DFT results

When Sc2Ni2Sn [No. 65] is calculated with r²SCAN, the quadrupole coupling size (Ni) is 27.8 MHz, the highest NQR line (Ni) is 14.1 MHz, the field gradient Vzz (Sn) is -17.6 ×10²¹ V/m² and the field gradient's asymmetry (Sn) is 0.74. When Zr2NbRu5B2 [No. 127] is calculated with r²SCAN, the quadrupole coupling size (Nb) is 7.45 MHz, the highest NQR line (Nb) is 1.24 MHz and the field gradient Vzz (B) is 0.04 ×10²¹ V/m². We ran r²SCAN on double perovskite LiLa2TaO6 and found that its quadrupole coupling size (La) is 58.1 MHz, its highest NQR line (La) is 12.4 MHz, its field gradient Vzz (Ta) is -3.99 ×10²¹ V/m², its field gradient's asymmetry (Ta) is 0.98, its quadrupole coupling size (Ta) is 306 MHz and its highest NQR line (Ta) is 58.8 MHz. When MnTh2Se5 [No. 15] is calculated with r2SCAN+rVV10, the quadrupole coupling size (Th) is 1182 MHz and the highest NQR line (Th) is 333 MHz. We ran r²SCAN on RbLaW2O8 [No. 12] and found that its quadrupole coupling size (La) is 25.3 MHz and its highest NQR line (La) is 4.90 MHz. When LaMgGa4 [P6/mmm] is calculated with r²SCAN, the quadrupole coupling size (Mg) is 2.26 MHz, the highest NQR line (Mg) is 0.677 MHz, the field gradient Vzz (Ga) is 2.19 ×10²¹ V/m², the field gradient's asymmetry (Ga) is 0.00, the quadrupole coupling size (Ga) is 9.06 MHz and the highest NQR line (Ga) is 4.53 MHz. We ran r2SCAN+U+rVV10 on KCu2CrCl8 [No. 2] and found that its quadrupole coupling size (Cu) is 84.0 MHz, its highest NQR line (Cu) is 42.0 MHz, its field gradient Vzz (Cr) is -0.39 ×10²¹ V/m², its field gradient's asymmetry (Cr) is 0.62, its quadrupole coupling size (Cr) is 1.40 MHz and its highest NQR line (Cr) is 0.744 MHz. When Nb3Ga2N [No. 213] is calculated with r²SCAN, the quadrupole coupling size (Ga) is 20.2 MHz, the highest NQR line (Ga) is 10.1 MHz, the field gradient Vzz (N) is -0.90 ×10²¹ V/m², the field gradient's asymmetry (N) is 0.00, the quadrupole coupling size (N) is 0.443 MHz and the highest NQR line (N) is 0.332 MHz. We ran r²SCAN on Hf3ZrGe2 [Fmm2] and found that its quadrupole coupling size (Ge) is 60.7 MHz and its highest NQR line (Ge) is 10.1 MHz. We ran r²SCAN on Sr2Au3InGe4 [P-4m2] and found that its quadrupole coupling size (In) is 158 MHz and its highest NQR line (In) is 26.3 MHz. When ZrAlB4 [No. 191] is calculated with r²SCAN, the quadrupole coupling size (Al) is 1.82 MHz, the highest NQR line (Al) is 0.546 MHz, the field gradient Vzz (B) is 0.64 ×10²¹ V/m², the field gradient's asymmetry (B) is 0.00, the quadrupole coupling size (B) is 0.626 MHz and the highest NQR line (B) is 0.313 MHz. We ran r²SCAN on Ca2Rh5Ga4 [No. 69] and found that its quadrupole coupling size (Ga) is 42.7 MHz and its highest NQR line (Ga) is 23.1 MHz.